Simulation summary

Q: What does PBEsol give for AlN (+1.6% biaxial strain in the (10-10) plane, other dimensions held)?
A: The min. optical phonon freq. at Γ (imag. as negative) is 232.7 cm⁻¹ and the orientationally averaged electronic relative permittivity εr,∞ is 4.632.
Experimentally, unstrained AlN (P63mc) has an electronic permittivity of 4.6.

Task: estimate the PW91 result for NbSiC2 (R3m) (remark: doubtful: it includes the strain energy of another functional's geometry).
Answer: formation energy per atom 0.08 eV atom⁻¹

Q: What does PBEsol give for CaCo2TiO6 (R32)?
A: The formation energy per atom is -1.95 eV atom⁻¹.

Task: estimate the PBEsol result for β-Ge3N4 (P63/m) (remark: doubtful).
Answer: directionally averaged hole effective mass (harmonic mean) 5.747 mₑ

Task: estimate the PBEsol result for TiPdGe2 (Pmn2_1).
Answer: near-Fermi-level density of states (DOS, window half-width ≈ 0.2 eV) 0.351 states/eV per atom

Q: What does r2SCAN give for In2BSb3 (Imm2) (+2.4% uniaxial strain along [001])?
A: The unit cell dimension a is 4.231 angstrom, the cell parameter along the b axis is 12.84 angstrom, the c lattice constant is 6.392 angstrom, the crystal density is 5.793 g/cm3, the average nearest-neighbor distance is 2.493 angstrom and the shortest center-to-vertex distance in the B coordination polyhedron is 2.294 angstrom.

Q: What does PBE give for CrMoN2 (Pmm2) (+1% biaxial strain in the (001) plane)?
A: The near-Fermi-level density of states (DOS, window half-width ≈ 0.2 eV) is 0.670 states/eV per atom, the average Fermi velocity is 3.370 10⁵ m/s, the energy difference ΔE with respect to the unstrained lattice is 4.252 meV atom⁻¹ and the average in-plane stress (tensile positive) is 7.491 GPa.

Task: estimate the PBE+U result for CsVAs2O8 (C2/m).
Answer: volume per atom 17.5 Å3/atom

Q: What does HSE06@PBE give for AsTaF8 (Cmmm) (at 1.5 GPa)?
A: The computed VBM–CBM gap is 4.23 eV.

Task: estimate the PET-OMat-S (machine-learned potential) result for Ta4Nb2N3 (Cm) (remark: without LO-TO splitting).
Answer: maximum zone-center phonon frequency (no LO-TO splitting) 613 cm⁻¹

Q: What does r2SCAN give for YLuF6 (P2/m)?
A: The min. optical phonon freq. at Γ (imag. as negative) is -30.74 cm⁻¹, the orientationally averaged electronic relative permittivity εr,∞ is 2.310 and the orientationally averaged refractive index in the long-wavelength limit is 1.520.

Task: estimate the PBE result for Sc3CoGe3 (Pnma).
Answer: volume per atom 17.6 Å3/atom

Q: What does PBE give for Pb2SnTiO6 (R3m)?
A: The directionally averaged hole effective mass (harmonic mean) is 0.873 mₑ and the relative total energy (P4/mmm phase taken as zero) is -24.28 meV atom⁻¹.

Q: What does r²SCAN+rVV10 give for Mg3Sc (Pm-3m)?
A: The bulk modulus B is 46 GPa.

Task: estimate the r2SCAN result for an isolated sheet of TaWSe4 (+1.2% uniaxial strain along a shortest lattice vector).
Answer: vacuum work function 5.45 eV

Q: What does PBE give for Ga2AlP3 (I-4m2) (-2.4% biaxial strain in the (001) plane, other dimensions held)?
A: The average nearest-neighbor distance is 2.345 angstrom, the shortest center-to-vertex distance in the P coordination polyhedron is 2.344 angstrom and the distance from P to its farthest first-shell neighbor is 2.348 angstrom.